Computed values

- In1 O1 Sr3 (110) (space group Pm-3m, no. 221), SrInO-terminated, with 2 Sr beneath: r²SCAN+rVV10 workfunction 3.0 eV
- infinite-layer LaNiO2 (100), NiO-terminated, with LaO beneath: r2SCAN workfunction 4.5 eV